Within r2SCAN on r2SCAN+rVV10 geometries, a surface Zr atom (bonded to 7 O, and to Cl of the adsorbate; 1.4 Å below the adsorbate-free surface's top heavy atom) beside the adsorbed product of the step HfCl3* → HfCl2* + Cl* (earlier: HfCl4 dissociates at its bond to Cl) on bare monoclinic ZrO2(-111) (coverage 0.75 per nm²) (remark: the product may have lower forms) is found to have a Bader effective charge of zirconium in the ground state of 2.63 e and a QTAIM charge of Zr in the presence of the core hole, including the hole's charge of 2.67 e. Within ωB97M-V//ωB97X-D3(BJ), gaseous SiFBrI (name: bromofluoroiodosilyl radical) is found to have an energy change on structural relaxation of the cation after vertical ionization of -1.13 eV and an E(anion, optimized) − E(anion, neutral geometry) of -0.97 eV. Within harmonic transition-state theory on optB88-vdW//rev-vdW-DF2, SiH(CH3)3(a) → Si(CH3)3(a) + H(a) on the Mo(110) facet (remark: the same calculation in rev-vdW-DF2 missed its lab check on barriers; the path may rise further; it probably has a faster way to split; only an estimate, as no saddle converged) is found to have a 200 °C forward rate constant, log10(k/s⁻¹) of 9.2, a 300 °C forward rate constant, log10(k/s⁻¹) of 9.6, a 400 °C forward rate constant, log10(k/s⁻¹) of 9.8, a log10 of the reverse rate constant in s⁻¹ at 300 °C, per site at unit coverages of -0.4 and a log10 of the reaction probability per gas-surface collision at 300 °C of -2.0. An O atom (neighbours In at 2.11 Å (which has 5 O), In at 2.15 Å (6 O), In at 2.31 Å (6 O)) in amorphous In-Ga-Zn oxide (In:Ga:Zn = 5:1:3) (defect-free, quenched sample 1, 1 eV broadening, energy scale calibrated to ZnO's measured peak) was studied in r2SCAN with half a core hole (remark: not checked against measurements; a learned potential made the glass), where its O K-edge XAS peak cross-section (1st of 2 peaks) equals 1.09 Mb and its oxygen K-edge photoabsorption cross section at peak 2 of 2 equals 1.01 Mb. Within r2SCAN, Mg_i in alpha-quartz silica (P3221) (minimum-energy geometry along the jump path) (remark: not checked against measurements) is found to have a ΔV_rel (q = +2, E_F = E_V) of 3.2 Å³ and a ΔV_rel (q = +2, E_F = E_C) of 33.0 Å³. Within LDA, wurtzite Al0.75Sc0.25N doped with Ti (12.5% of cation sites), charge-compensated by cation vacancies (4.17% of cation sites) (stress-free, Al28Sc12Ti6N48 SQS supercell, one configuration) is found to have an ε_⊥^S (static, E ⊥ c) of 11.13 and a c-axis static dielectric constant, strain-clamped of 30.20. Within PBE0-D3(BJ)/SMD//B3LYP-D4, the aqueous-phase reaction of CH3COOH with SiF2(OSiH3)2 to form SiF2(OSiH3)(OC(O)(CH3)) and SiH3(OH) (non-ionized species at 1 mol·L⁻¹ in pure water, solvent not modeled explicitly) (remark: checked against only a few measurements) is found to have a ΔG_rxn at 25 °C of 42.8 kJ/mol. Within HSE06 (partly with r2SCAN force constants) + T-matrix and Boltzmann transport, Ga on Si's site in 4H-SiC (P63mc) (4H polytype, hexagonal (h) Si site, charge -1, no free-carrier scattering, 1e20 defects/cm³, averaged over directions) (remark: the same calculation in r2SCAN missed its lab check on dopants that give free carriers; the defect's scattering is probably a little low; from a small supercell, whose images affect the defect strongly) is found to have a suppression of the phonon thermal conductivity at room temperature of 52 % and an additional thermal resistivity at room temperature of 2.3 m K/kW. the surface reaction cyclo[C(CHCH3)CHCHCHCH](ads) → cyclo[C(CHCH2)CHCHCHCH](ads) + H(ads) on Rh(111) was studied in rev-vdW-DF2, where its TS C···H distance (bond cleavage) equals 1.34 Å, its imaginary frequency of the transition state (magnitude, rigid slab) equals 409 cm^-1, its transition-state net Bader charge of the adsorbate equals -0.16 e and its ZPVE correction to the forward barrier height equals -0.13 eV. A Ga atom (neighbours O at 1.82, 1.86 and 1.90 Å; nearest metal Ga at 2.94 Å; 4.78 Å from the defect) with the most spin in its sphere at an O vacancy holding one H (charge 0; as H on metal; the missing O was bonded to 3 Ga; nearest metals Ga at 1.8 Å, Ga at 1.8 Å, Ga at 1.9 Å, Ga at 3.1 Å and Ga at 3.7 Å) in amorphous Ga2O3 was studied in LAK on r2SCAN geometries (remark: not checked against measurements; a learned potential made the glass; the isotropic part lacks core polarization; this form is never the stable one in HSE06), where its Fermi contact term of the ⁶⁹Ga nucleus equals 2517 MHz, its principal hyperfine parameter A_ii(⁶⁹Ga), smallest by absolute value equals 2436 MHz, its ⁶⁹Ga HFC tensor principal value of intermediate magnitude equals 2438 MHz and its ⁶⁹Ga HFC tensor principal value of greatest magnitude equals 2677 MHz. a germanium dangling bond with three germanium neighbors after fluorine addition, close to the interface of HfO2 with Ge(001) (d = 0.6 Å into Ge, interface 2: lower Ge(001)/HfO2) was studied in HSE06 (remark: one site in one model; the site was built around H, so may be tight; a lower structure may be missing; the passivant also bonds to other atoms; not checked against measurements), where its passivation energy relative to F2 molecules (negative if exothermic) with the Fermi level at Ge midgap equals -3.69 eV and its passivation energy with HF, releasing 1/2 H2 (negative if exothermic, Fermi level at Ge midgap) equals -0.79 eV. CH2NH2(a) → CH2(a) + NH2(a) on the iridium (111) surface was studied in harmonic transition-state theory on optB88-vdW//rev-vdW-DF2 (remark: the same calculation in rev-vdW-DF2 missed its lab check on barriers), where its 200 °C forward rate constant, log10(k/s⁻¹) equals -4.7, its 300 °C forward rate constant, log10(k/s⁻¹) equals -1.4, its 400 °C forward rate constant, log10(k/s⁻¹) equals 0.9 and its log10 of the reverse rate constant in s⁻¹ at 300 °C, per site at unit coverages equals 0.6.